First-principles data

According to r2SCAN on r2SCAN+rVV10 geometries, a surface O atom (bonded to 3 Zr, and to Si of the adsorbate; 1.0 Å below the adsorbate-free surface's top heavy atom) beside intact adsorbed SiH2Cl2 on hydroxylated monoclinic ZrO2 (-111) facet with 4.5 μ-OH groups per nm² (surface coverage 0.75 nm⁻²) (remark: at best metastable, as a reacted form is lower; a bond of the surface opens) has a Q_Bader of O (ground state) of -1.48 e and a Bader charge of O with the core hole (hole charge included) of -0.90 e.
According to r2SCAN on r2SCAN+rVV10 geometries, a surface O atom (bonded to 4 La; 0.9 Å below the adsorbate-free surface's top heavy atom) beside reacted HCl (split into Cl (on La) and H (on O)) on bare hexagonal La2O3(0001) surface (surface coverage 0.83 nm⁻²) (remark: other products may be lower) has a Q_Bader of O (ground state) of -1.36 e.